Simulation summary

r²SCAN+U run on Fe3MnO24P6V2 (space group P1) finished: Nv at 300 K = 7.2e+20 cm⁻³, energy separation to the next valence band of the same spin = 0.21 eV, energy separation between the spin-up and spin-down valence-band maxima = 0.26 eV
r²SCAN run on AlMg4Pt15 (space group P4/mmm) finished: plasma frequency ωp = 5.32 eV, Fermi velocity vF (rms) = 4.28 ×10⁵ m/s, ρλ = 8.40 ×10⁻¹⁶ Ω m², ωp,min = 4.60 eV, maximum Drude plasma frequency = 5.65 eV, ρλ along the most favorable axis = 7.37 ×10⁻¹⁶ Ω m²
r²SCAN+rVV10 run on H3NO3S (space group Pbca) finished: energy above hull (E_hull) = 23 meV atom⁻¹, cohesive energy = 3.89 eV per atom, crystallographic density Dx = 2.22 g cm⁻³; vs experiment: density 2.126 g/cm³ (orthorhombic, single crystal, printed as relative density)
r²SCAN run on CoCu2Y8 (space group C2/m) finished: ΔHf = -0.08 eV per atom